Calculated properties

| Compound | Space group | System | Method | Result | lab value |
|---|---|---|---|---|---|
| NbV2MoB4 | No. 38 | - | HSE06 hybrid DFT | density of states within about 0.2 eV of the Fermi level 0.283 states/eV per atom | - |
| PtNi5 | P-6m2 | +0.75% biaxial strain in the (0001) plane | HSE06 hybrid DFT | density of states within about 0.2 eV of the Fermi level 0.255 states/eV per atom; spin polarisation near the Fermi level 0.87 %; largest spin moment on one atom 1.329 μB | - |
| Cu2HgGeTe2SSe | No. 8 | -2.4% axial strain in the [001] direction | r2SCAN meta-GGA | density of states within about 0.2 eV of the Fermi level 0.056 states/eV per atom; energy relative to the unstrained cell 2.927 meV/atom; uniaxial stress, positive in tension -1.532 GPa | - |
| VIrRh | No. 194 | - | mBEEF | density of states within about 0.2 eV of the Fermi level 0.733 states/eV per atom | - |
| WNb2Mo5 | I4/mmm | - | WC | density of states within about 0.2 eV of the Fermi level 0.492 states/eV per atom | - |
| Ba2AgCu | No. 160 | - | HISS | density of states within about 0.2 eV of the Fermi level 0.603 states/eV per atom; mean Fermi velocity 4.409 10⁵ m/s | - |
| Cu2NiSiS3Te | No. 8 | - | r2SCAN+rVV10 | density of states within about 0.2 eV of the Fermi level 0.316 states/eV per atom; spin polarisation near the Fermi level -72.35 %; largest spin moment on one atom 1.187 μB | - |
| Zr3Mg | No. 47 | - | HISS | density of states within about 0.2 eV of the Fermi level 0.559 states/eV per atom | - |
| IrZn2 | No. 225 | - | AM05+SOC | density of states within about 0.2 eV of the Fermi level 0.451 states/eV per atom; mean Fermi velocity 5.092 10⁵ m/s | - |
| Ta3W2Mo | No. 35 | - | TM | density of states within about 0.2 eV of the Fermi level 0.731 states/eV per atom | - |
| ordered Sr0.5Ca0.5AuGa | No. 164 | - | DFT-LDA | density of states within about 0.2 eV of the Fermi level 0.564 states/eV per atom | - |
| ordered Hf2Ge0.5Si0.5 | No. 97 | - | r2SCAN meta-GGA | density of states within about 0.2 eV of the Fermi level 0.368 states/eV per atom; Drude plasma energy (mean over directions) 3.642 eV; Drude plasma energy (in the basal plane) 2.883 eV; Drude plasma energy (along c) 4.813 eV; resistivity times mean free path, ρλ (mean over directions) 19.47 10⁻¹⁶ Ω m²; resistivity times mean free path, ρλ (in the basal plane) 28.70 10⁻¹⁶ Ω m² | - |
| PtBiTe | No. 31 | +0.8% axial strain in the [001] direction | DFT (PBEsol) | density of states within about 0.2 eV of the Fermi level 0.524 states/eV per atom; energy relative to the unstrained cell 0.503 meV/atom; uniaxial stress, positive in tension 0.745 GPa | - |
| antiperovskite tetramanganese nitride | - | +0.5% axial strain in the [001] direction | DFT-LDA | density of states within about 0.2 eV of the Fermi level 1.415 states/eV per atom; spin polarisation near the Fermi level 16.18 %; largest spin moment on one atom 3.138 μB | unstrained Mn4N (Pm-3m): ordered moment 3.8 μB (for Mn, 1a site) |
| ScZr2HgN | No. 123 | - | rev-vdW-DF2 | density of states within about 0.2 eV of the Fermi level 0.591 states/eV per atom | - |
| Ca2RhAuN | No. 123 | - | DFT-LDA | density of states within about 0.2 eV of the Fermi level 0.373 states/eV per atom | - |